Simulation summary

h-BN in P63/mmc, O on N's site next to Si on B's site, at the measured lattice, charge -2, C1 symmetry
functional: RPBE
bond length O-B (the shortest at the defect): 1.363 Å